Crystal  Space group  Case  Theory  Result
Pd<sub>9</sub>Ag<sub>2</sub>Sb  P4/mmm  Mössbauer signal from 121Sb nuclei  r²SCAN  isomer shift against InSb (Sb) 0.81 mm/s; quadrupole coupling (Sb) 1.74 mm/s; field gradient Vzz (Sb) -3.97 ×10²¹ V/m²; field gradient's asymmetry (Sb) 0.00
Li<sub>4</sub>CuI<sub>5</sub>  R3m  -  r2SCAN+rVV10  formation energy -1.11 eV/atom
Ca<sub>3</sub>Zn<sub>8</sub>Al  R3m  -  r²SCAN  interband ε2 (3 eV) 5.6; interband ε2 (5 eV) 3.7
SrZnPuO5  C2/c  -  r2SCAN+U  formation energy -2.59 eV/atom